Calculations on a surface Ge atom (bonded to 2 Si and Ge, and to Si of the adsorbate; 0.5 Å below the adsorbate-free surface's top heavy atom) beside reacted SiH2I2 (split into H2ISi (on Ge and Si) and I (on Si)) on bare Si₀.₅Ge₀.₅(100) in the p(2×2) buckled-dimer reconstruction (adsorbate coverage of 0.82 per nm²) with r2SCAN+rVV10 (remark: one random arrangement of the alloy; other products may be lower) yield a distance from Ge to its nearest bonded Si neighbour of 2.40 Å, a largest bond length d(Ge–Si) of 2.47 Å, a bonded Ge–Ge distance of 2.46 Å and a surface–adsorbate Ge–Si bond length of 2.38 Å.